DFT results

Fe6CoAu2 (No. 129)
functional: r²SCAN
shear modulus: 47 GPa
Young's modulus: 129 GPa

gadolinium titanium tantalate (GdTiTaO6) (No. 30)
functional: HSE
calculated band gap: 5.18 eV

Bi2O2(SO3) (P1), (11-1) surface
functional: band alignment in G0W0 (on r²SCAN's bands)
remark: a learned potential puts a cut that couldn't be used 0.10 J/m² lower; the crystal distorts in a learned potential
ionisation energy by G0W0: 7.83 eV
electron affinity by G0W0: 4.19 eV
margin for making hydrogen at pH 7 by G0W0: -0.17 eV
margin for making oxygen at pH 7 by G0W0: 2.58 eV
limiting margin for splitting neutral water by G0W0 at the most stable face: -0.17 eV

Li8ThO6 (No. 148)
functional: HSE
calculated band gap: 6.05 eV

Na2Ba2(O2)3 (No. 14)
functional: r²SCAN
magnetic moment: 0.00 μB/atom

stillwellite-type barium borophosphate
functional: r²SCAN
formation energy: -2.90 eV/atom

niobium iron antimonide (NbFeSb) (No. 62)
functional: r²SCAN
magnetic moment: 0.00 μB/atom

MnIrB (010) (No. 63)
functional: r²SCAN
surface energy: 2.75 J/m2